Calculated properties

SevenNet-l3i5 (machine-learned potential) predicts that Ru4PtRh3Co6 (space group Pm) has an E_f of 0.12 eV atom⁻¹.

HSE06 gives VFeGaC (space group P-3m1) (remark: doubtful: it includes the strain energy of another functional's geometry) an E_f of -0.15 eV atom⁻¹.

RPA@r²SCAN gives TaCoIr (space group P63/mmc) an E_f of -0.44 eV atom⁻¹.

HSE06 predicts that PbNi2Br6 (space group P-31m) (remark: doubtful: it includes the strain energy of another functional's geometry) has an E_f of -0.97 eV atom⁻¹.

r2SCAN predicts that BaPt4O8 (space group R-3m) has an E_f of -0.83 eV atom⁻¹.

HSE06+D3(BJ) gives C16H4F6P2Se2 (space group P-1) an E_f of -0.25 eV atom⁻¹.

HSE06 gives CoZn3 (space group I4/mmm) (remark: doubtful: it includes the strain energy of another functional's geometry) an E_f of 0.18 eV atom⁻¹.

r2SCAN gives Ca2In (space group Cmc21) an E_f of -0.34 eV atom⁻¹.

PBEsol gives V4Co5Bi5 (space group I-4) an E_f of 0.04 eV atom⁻¹.

PET-OMat-S (machine-learned potential) gives VSi (space group P213) an E_f of -0.43 eV atom⁻¹.

PBEsol gives MnAl2Pb (space group P63/mmc) an E_f of 0.27 eV atom⁻¹.

PBEsol gives SnAsO4 (space group I-4m2) an E_f of -1.33 eV atom⁻¹.

PBEsol predicts that Ca2RuPdZn (space group Imm2) has an E_f of -0.25 eV atom⁻¹.

WC gives V4CrFe3 (space group P4/mmm) (remark: doubtful: it includes the strain energy of another functional's geometry) an E_f of -0.17 eV atom⁻¹.

MACE-MPA-0+D3(BJ) (machine-learned potential) gives C5H9NSe3S (space group P1) an E_f of -0.05 eV atom⁻¹.

RPA@r²SCAN predicts that Ir3Au (space group R-3m) has an E_f of 0.16 eV atom⁻¹.